Calculated properties

formula & symmetry & theory & result \\
\hline
Mg$_2$RhAu$_3$ & Pm, monoclinic & DFT-r2SCAN & Rh 4d PDOS at E$_F$ (states/eV/Rh atom) 1.05; Au 5d PDOS at E$_F$ (states/eV/Au atom) 0.085 \\
ordered Ag$_2$Te$_{0.75}$Se$_{0.25}$ & P1, triclinic & DFT-r2SCAN & V/N 23.4 Å3/atom \\
Sr$_2$Pd$_5$In$_4$ & Fmmm, orthorhombic & DFT-r2SCAN & Drude plasma energy ħΩ_p 3.26 eV; r.m.s. Fermi speed 5.10 ×10⁵ m/s; product of resistivity and mean free path 25.7 ×10⁻¹⁶ Ω m²; lowest Drude plasma frequency 2.70 eV; maximum plasma energy ħω_p 4.08 eV; resistivity × MFP along the best axis 18.7 ×10⁻¹⁶ Ω m² \\
CaRh6Sb3As & P-6m2 & DFT-r2SCAN & V/N 17.4 Å3/atom \\